r2SCAN meta-GGA gives an In atom (bonded to 6 O; to 5 O without the defect; 3.99 Å from the defect) at interstitial H (charge -1; as H on metal; nearest metals In at 1.8 Å, In at 2.0 Å, Ga at 2.4 Å, Ga at 3.3 Å and Ga at 3.6 Å) in amorphous ternary oxide containing indium and gallium in a mole ratio of 2 to 1 (remark: such values missed their lab check, which had only other elements; a learned potential made the glass; usually not the lowest form at this charge) a ¹¹⁵In quadrupolar coupling constant C_Q of 245 MHz and a η_Q of 0.39. r2SCAN meta-GGA gives an In atom (bonded to 6 O; 3.98 Å from the defect) at an O vacancy holding two H (charge +2; as one H on metal and a hydroxyl; the missing O was bonded to 2 In and 1 Ga; nearest metals Ga at 1.8 Å, In at 2.0 Å, In at 2.3 Å, In at 3.2 Å and In at 3.5 Å) in amorphous multicomponent oxide with In, Ga and Zn cations in a mole ratio of 10:1:1 (remark: such values missed their lab check, which had only other elements; a learned potential made the glass) a ¹¹⁵In quadrupolar coupling constant C_Q of -227 MHz and a η_Q of 0.78. HSE06 on r2SCAN geometries predicts that an In atom (with a share of the trapped electrons; neighbours O at 2.14, 2.15, 2.19 and 2.23 Å; nearest metal In at 2.92 Å; 2.05 Å from the defect) at an O vacancy holding one H (charge -1; as H on metal; the missing O was bonded to 2 In and 2 Ga; nearest metals In at 1.6 Å, In at 2.1 Å, Ga at 2.2 Å, Ga at 2.3 Å and Zn at 3.4 Å) in amorphous multicomponent oxide with In, Ga and Zn cations in a mole ratio of 2:3:1 (remark: such values missed their lab check, which had only other elements; a learned potential made the glass; metals trap two of the electrons, and in HSE06 such forms are almost never as stable as charge +1; the sign means little, as η is near 1) has a ¹¹⁵In quadrupolar coupling constant C_Q of 219 MHz and a η_Q of 0.87. LAK on r2SCAN geometries gives an In atom (bonded to 6 O; 3.82 Å from the defect) at an O vacancy holding two H (charge +2; as one H on metal and a hydroxyl; the missing O was bonded to 2 In and 1 Zn; nearest metals Zn at 1.9 Å, In at 2.3 Å, In at 2.5 Å, Zn at 2.7 Å and In at 3.4 Å) in amorphous ternary oxide containing indium and zinc in a mole ratio of 5 to 1 (remark: such values missed their lab check, which had only other elements; a learned potential made the glass) a ¹¹⁵In quadrupolar coupling constant C_Q of -112 MHz. r2SCAN meta-GGA gives an In atom (bonded to 5 O; 2.59 Å from the defect) at two interstitial H from a split H2 (charge 0; as one H on metal and a hydroxyl; the metals nearest to either H are Zn at 1.6 Å, Zn at 2.4 Å, Zn at 2.5 Å, In at 2.6 Å and In at 2.7 Å) in amorphous ternary oxide containing indium and zinc in a mole ratio of 1 to 5 (remark: such values missed their lab check, which had only other elements; a learned potential made the glass; includes a lasting rearrangement of the glass) a ¹¹⁵In quadrupolar coupling constant C_Q of 255 MHz and a η_Q of 0.42. LAK on r2SCAN geometries gives an In atom (bonded to 6 O; 3.96 Å from the defect) at interstitial H (charge +1; as a hydroxyl; nearest metals In at 2.6 Å, In at 2.6 Å, In at 2.8 Å, Zn at 2.9 Å and Zn at 3.1 Å) in amorphous ternary oxide containing indium and zinc in a mole ratio of 1 to 1 (remark: such values missed their lab check, which had only other elements; a learned potential made the glass) a ¹¹⁵In quadrupolar coupling constant C_Q of -195 MHz. LAK on r2SCAN geometries gives an In atom (bonded to 5 O; 2.66 Å from the defect) at interstitial H (charge -1; as a hydroxyl; nearest metals In at 2.3 Å, In at 2.6 Å, In at 2.7 Å, In at 2.9 Å and In at 3.0 Å) in amorphous In2O3 (remark: such values missed their lab check, which had only other elements; a learned potential made the glass; metals trap two of the electrons, and in HSE06 such forms are almost never as stable as charge +1; includes a lasting rearrangement of the glass) a ¹¹⁵In quadrupolar coupling constant C_Q of -259 MHz. HSE06 on r2SCAN geometries predicts that an In atom (bonded to 6 O at 2.16 to 2.25 Å) in amorphous ternary oxide containing indium and gallium in a mole ratio of 1 to 5 (no defects, quench #4) (remark: such values missed their lab check, which had only other elements; a learned potential made the glass) has a ¹¹⁵In quadrupolar coupling constant C_Q of -127 MHz. r2SCAN meta-GGA predicts that an In atom (bonded to 5 O and 1 H; to 6 O without the defect; 2.00 Å from the defect) at an O vacancy holding one H (charge +1; as H on metal; the missing O was bonded to 3 In; nearest metals In at 2.1 Å, In at 2.2 Å, In at 2.9 Å, In at 3.7 Å and In at 3.7 Å) in amorphous multicomponent oxide with In, Ga and Zn cations in a mole ratio of 4:1:1 (remark: such values missed their lab check, which had only other elements; a learned potential made the glass; the sign means little, as η is near 1) has a ¹¹⁵In quadrupolar coupling constant C_Q of -138 MHz and a η_Q of 0.99. r2SCAN meta-GGA predicts that an In atom (bonded to 6 O; 2.88 Å from the defect) at interstitial H (charge +1; as a hydroxyl; nearest metals Zn at 2.4 Å, Zn at 2.6 Å, In at 2.7 Å, In at 2.9 Å and In at 2.9 Å) in amorphous ternary oxide containing indium and zinc in a mole ratio of 2 to 1 (remark: such values missed their lab check, which had only other elements; a learned potential made the glass) has a ¹¹⁵In quadrupolar coupling constant C_Q of -230 MHz and a η_Q of 0.16. r2SCAN meta-GGA gives an In atom (bonded to 5 O; 3.69 Å from the defect) at an O vacancy with one H 3.9 Å away (charge -1; as H on metal; the missing O was bonded to 2 In and 1 Zn; the metals nearest to the vacant site are Ga at 1.1 Å, Zn at 1.8 Å, Zn at 2.0 Å, In at 3.3 Å and Zn at 3.4 Å) in amorphous multicomponent oxide with In, Ga and Zn cations in a mole ratio of 3:1:1 (remark: such values missed their lab check, which had only other elements; a learned potential made the glass; it may ionize in a larger cell; metals trap two of the electrons, and in HSE06 such forms are almost never as stable as charge +1) a ¹¹⁵In quadrupolar coupling constant C_Q of -285 MHz and a η_Q of 0.53. HSE06 on r2SCAN geometries gives an In atom (bonded to 5 O at 2.08 to 2.27 Å) in amorphous multicomponent oxide with In, Ga and Zn cations in a mole ratio of 2:1:2 (no defects, quench #7) (remark: such values missed their lab check, which had only other elements; a learned potential made the glass) a ¹¹⁵In quadrupolar coupling constant C_Q of 134 MHz. HSE06 on r2SCAN geometries predicts that an In atom (bonded to 6 O at 2.08 to 2.48 Å) in amorphous ternary oxide containing indium and gallium in a mole ratio of 1 to 2 (no defects, quench #4) (remark: such values missed their lab check, which had only other elements; a learned potential made the glass) has a ¹¹⁵In quadrupolar coupling constant C_Q of 217 MHz. r2SCAN meta-GGA predicts that an In atom (bonded to 5 O and 1 H; to 6 O without the defect; 2.02 Å from the defect) at an O vacancy holding one H (charge +1; as H on metal; the missing O was bonded to 1 In, 2 Ga and 1 Zn; nearest metals Ga at 1.9 Å, In at 2.4 Å, Zn at 2.5 Å, Ga at 2.6 Å and Ga at 3.5 Å) in amorphous multicomponent oxide with In, Ga and Zn cations in a mole ratio of 3:2:1 (remark: such values missed their lab check, which had only other elements; a learned potential made the glass) has a ¹¹⁵In quadrupolar coupling constant C_Q of 251 MHz and a η_Q of 0.75. r2SCAN meta-GGA predicts that an In atom (bonded to 6 O; 3.46 Å from the defect) at interstitial H (charge -1; as a hydroxyl; nearest metals Ga at 2.3 Å, Ga at 2.5 Å, Ga at 2.5 Å, Ga at 2.9 Å and In at 3.3 Å) in amorphous multicomponent oxide with In, Ga and Zn cations in a mole ratio of 1:4:1 (remark: such values missed their lab check, which had only other elements; a learned potential made the glass; metals trap two of the electrons, and in HSE06 such forms are almost never as stable as charge +1; includes a lasting rearrangement of the glass) has a ¹¹⁵In quadrupolar coupling constant C_Q of 109 MHz and a η_Q of 0.80. r2SCAN meta-GGA gives an In atom (bonded to 5 O; 3.98 Å from the defect) at interstitial H (charge +1; as a hydroxyl; nearest metals In at 2.5 Å, In at 2.7 Å, In at 2.9 Å, In at 3.0 Å and In at 3.1 Å) in amorphous In-Ga oxide (In:Ga = 3:1) (remark: such values missed their lab check, which had only other elements; a learned potential made the glass; the sign means little, as η is near 1) a ¹¹⁵In quadrupolar coupling constant C_Q of -181 MHz and a η_Q of 0.96. r2SCAN meta-GGA predicts that an In atom (bonded to 5 O and 1 H; to 6 O without the defect; 1.84 Å from the defect) at an O vacancy holding one H (charge -1; as H on metal; the missing O was bonded to 4 In; nearest metals In at 1.7 Å, In at 1.8 Å, In at 2.2 Å, In at 2.4 Å and Zn at 3.2 Å) in amorphous multicomponent oxide with In, Ga and Zn cations in a mole ratio of 5:1:3 (remark: such values missed their lab check, which had only other elements; a learned potential made the glass; it may ionize in a larger cell; metals trap two of the electrons, and in HSE06 such forms are almost never as stable as charge +1) has a ¹¹⁵In quadrupolar coupling constant C_Q of 227 MHz and a η_Q of 0.65.